First-principles data

AM05 predicts that ordered InAs0.5P0.5 [Cm] (remark: doubtful: it includes the strain energy of another functional's geometry) has a ΔH_mix relative to InP (P63mc) and InAs (P63mc) of 6.254 meV atom⁻¹.